We ran HSE03 on WRu2Pt (Amm2, No. 38) and found that its N(E) within ~0.2 eV of EF is 0.524 states/eV per atom.
We ran HSE06+D3 on Hf2Ti2S5Se3 (Pm, No. 6) and found that its calculated energy band gap is 0.61 eV.
We ran rVV10 on C8H6N2O2Te4 (P-1, No. 2) and found that its cell volume per atom is 14.6 Å³/atom.
When In3AsSb2 (Cm) (+0.8% uniaxial strain along [010]) is calculated with DFT-HSE06, the N(E) within ~0.2 eV of EF is 0.338 states/eV per atom.